According to HSE, Sc4PAsBi2 (space group No. 10) (remark: doubtful: it includes the strain energy of another functional's geometry) has an E_form of -1.22 eV per atom.